First-principles data

Calculations on the band of the symmetric C-H stretch of CH2 bonded to C and O (the higher in wavenumber of 2 such; one mode per cell) at the reacting site after the step O-HfCl3* + glycol → O-HfCl2(OCH2CH2OH)* + HCl (earlier: HfCl4 binds at O-H and loses Cl as HCl) on α-cristobalite SiO₂(101) surface with 4.9 single silanol groups per nm² (simulation cell of 1.6 nm²) with r2SCAN+rVV10 (remark: such values missed their lab check in r2SCAN+rVV10; the product may have lower forms) yield a harmonic wavenumber of 3029 cm-1, an anharmonic wavenumber (Morse estimate) of 2898 cm-1 and a harmonic wavenumber with D in place of H of 2202 cm-1.